fcc Ni by DFT (PBEsol) => net spin moment 0.62 Bohr magnetons per atom [lab value: saturation moment per atom = 0.6 μB (bulk value)]
YAl<sub>5</sub>N<sub>6</sub> (P3m1), Ge on the Al site (site 2 of 5), 1 in 15 by DFT (PBEsol) => a 3.193 Å, lattice parameter c 15.79 Å, average distance from the dopant site to its 4 nearest neighbors 1.895 Å, relative change in volume per atom 0.844 %
Cu<sub>2</sub>Sb (P4/nmm), (100) surface plane, 4.0 Å film by revPBE => density of states N(E) averaged over approximately E<sub>F</sub> ± 0.2 eV 0.825 states/eV per atom
In<sub>2</sub>GaAlAs<sub>4</sub> (Cm) by MS2 => theoretical minimum direct band gap 0.410 eV
Li<sub>2</sub>IrReO<sub>6</sub> (R-3), (11-20) surface plane, 5.1 Å film by DFT (LDA) (remark: doubtful: it includes the strain energy of another functional's geometry) => specific surface energy 1.39 J/m²
ordered Si<sub>0.25</sub>Ge<sub>0.75</sub> (R3m), (11-20) surface plane, 8.0 Å film, hydrogen-capped by HSE06@PBE => theoretical minimum direct band gap 1.792 eV
full-Heusler LiPd<sub>2</sub>Ge, neutral vacant Pd site, 32-atom cell, from the pure elements by optB88-vdW (remark: doubtful: it includes the strain energy of another functional's geometry) => ΔE<sub>f</sub> 0.29 eV
Zn2SeTe (P-4m2), Sb substituting for Te, 12.5% Sb by DFT (PBEsol) => a 4.132 Å, lattice parameter c 5.850 Å, average distance from the dopant site to its 4 nearest neighbors 2.547 Å, relative change in volume per atom -0.188 %
MgZnO2 (R-3m), (11-20) surface, 6.0 Å film by SevenNet-l3i5+D3(BJ) (machine-learned potential) => specific surface energy 2.07 J/m²
Na<sub>4</sub>BiSb<sub>3</sub>Se<sub>8</sub> (R-3m) by DFT (PBE) (remark: doubtful) => CBM effective mass 0.23 m_e
CaF2-type CoSi<sub>2</sub>, (110) surface plane, 3.8 Å film by PW91 (remark: doubtful: it includes the strain energy of another functional's geometry) => specific surface energy 1.53 J/m²
Sc<sub>3</sub>Ga<sub>2</sub>AlN<sub>6</sub> (Cm), neutral vacant Sc site (site 1 of 3), 36-atom cell by PBEsol0 => theoretical energy separation between the highest filled and lowest empty states 1.399 eV, net spin magnetisation per cell 3 Bohr magnetons, maximum spin magnetic moment on a single atom 0.637 Bohr magnetons
HfSnS<sub>2</sub>Se<sub>2</sub> (P2/m), neutral vacant Se site, under +0.5% of biaxial strain in the (100) plane, 24-atom cell by r²SCAN+rVV10 => density of states N(E) averaged over approximately E<sub>F</sub> ± 0.4 eV 0.098 states/eV per atom
MoSeTe (P-3m1), sheet, 2 layers by PBE+D3(BJ) => EA 4.36 eV
RuNiAl<sub>2</sub> (P4/mmm) by DFT (PBE) => E<sub>f</sub> -0.68 eV/atom
Na<sub>3</sub>Cl<sub>2</sub>Br (I4/mmm), (110) surface plane, 8.6 Å film by PBE0@PBE => theoretical minimum direct band gap 6.706 eV
Si<sub>2</sub>CGe (P3m1), P on the Ge site, 25% P by DFT (PBEsol) => density of states N(E) averaged over approximately E<sub>F</sub> ± 0.4 eV 0.264 states/eV per atom
BiSi<sub>2</sub>NbO<sub>8</sub> (I-4m2), (100) surface plane, 10.2 Å film by DFT (PBE) (remark: doubtful: it includes the strain energy of another functional's geometry) => specific surface energy 0.35 J/m²
ScGaAlN<sub>3</sub> (P3m1) by DFT (PBE) => E<sub>f</sub> -1.10 eV/atom
ordered Sn<sub>0.5</sub>Si<sub>0.5</sub>O<sub>2</sub> (P-42<sub>1</sub>m), (100) surface plane, 8.9 Å film by DFT (PBE) => valence band maximum below the vacuum level 7.35 eV
Ca2Y2CAs2 (P-6m2), neutral Ca-on-Y antisite (3-fold site), 28-atom cell, from the pure elements by DFT (PBEsol) => ΔE<sub>f</sub> 1.10 eV
Zr<sub>2</sub>HfTiO<sub>8</sub> (Immm) by DFT (LDA) => ZrTiO<sub>4</sub>–ZrHfO<sub>4</sub> mixing energy (Cmmm endmembers as reference) 2.465 meV atom⁻¹
Pb4TeSSe2 (I4/mmm) by DFT (PBEsol) (remark: doubtful: the gap is so narrow that the bands may be crossed or inverted) => theoretical minimum direct band gap 0.065 eV
Ni<sub>2</sub>In<sub>3</sub> (P-3m1), (10-10) surface plane, 11.3 Å film by DFT (PBE) => E<sub>vac</sub> − E<sub>F</sub> 4.38 eV